MEAM (force field) run on Fe3Co4Ni5 (No. 10) (remark: without LO-TO splitting) finished: highest-frequency Γ mode without LO–TO splitting = 304 cm⁻¹
DFT-LDA run on tetragonal zirconium oxysulfide (No. 129), +2% biaxial strain in the (001) plane, other dimensions held (remark: without LO-TO splitting) finished: highest-frequency Γ mode without LO–TO splitting = 546 cm⁻¹
PBE+D3(BJ) run on lithium metaarsenite (No. 166) (remark: without LO-TO splitting) finished: highest-frequency Γ mode without LO–TO splitting = 473 cm⁻¹
DFT-LDA run on HgZnTe2 (No. 160), on the lattice of CdZnTe2 (remark: without LO-TO splitting) finished: highest-frequency Γ mode without LO–TO splitting = 182 cm⁻¹
EAM (force field) run on TiMoCoAl (No. 47), -1.5% biaxial strain in the (010) plane (remark: doubtful: it relaxed to a cell whose proportions differ from the given one's by over 8%; without LO-TO splitting) finished: highest-frequency Γ mode without LO–TO splitting = 326 cm⁻¹
MACE-MPA-0 (machine-learned potential) run on SrCaSn2O6 (No. 123) (remark: without LO-TO splitting) finished: highest-frequency Γ mode without LO–TO splitting = 752 cm⁻¹
DFT (PBE) run on NiRu (No. 123) (remark: without LO-TO splitting) finished: highest-frequency Γ mode without LO–TO splitting = 238 cm⁻¹
DFT (PBE) run on boron nitride, sheet, +2.25% biaxial strain in its plane (remark: without LO-TO splitting) finished: highest-frequency Γ mode without LO–TO splitting = 1224 cm⁻¹